Simulation summary

PET-OMat-S (machine-learned potential) predicts that Ru2Ni (Cmcm, orthorhombic) (remark: without LO-TO splitting) has a maximum zone-center phonon frequency (no LO-TO splitting) of 259 cm^-1.
PET-OMat-S (machine-learned potential) gives Mg2In7 (P-31m, trigonal) (remark: without LO-TO splitting) a maximum zone-center phonon frequency (no LO-TO splitting) of 189 cm^-1.
SevenNet-l3i5 (machine-learned potential) gives CaLa2HfO6 (P2_1/c, monoclinic) (remark: without LO-TO splitting) a maximum zone-center phonon frequency (no LO-TO splitting) of 644 cm^-1.
PBEsol gives CaIrCoSi2 (I-4m2) (remark: without LO-TO splitting) a maximum zone-center phonon frequency (no LO-TO splitting) of 428 cm^-1.